DFT results

With transition-state theory on ωB97M-V//r2SCAN+rVV10, we obtain for pentakis(dimethylamido)tantalum adsorbed on a full inhibitor layer of acetic acid (bound by AcOH + OH* → C2H3O2* + H2O; 3.4 per nm²), less one molecule per cell, on OH-terminated amorphous SiO₂ (4.1 OH nm⁻²) (surface cell area 1.45 nm²) (remark: not checked against measurements; one patch of a glass that a learned potential made; the slab has a lower form; with estimated vibrations) a Arrhenius activation energy of molecular desorption (250 °C) of 0.79 eV, a log10 of the rate constant of molecular desorption in s⁻¹ (150 °C) of 10.2 and a log10 of the rate constant of molecular desorption in s⁻¹ (250 °C) of 12.0.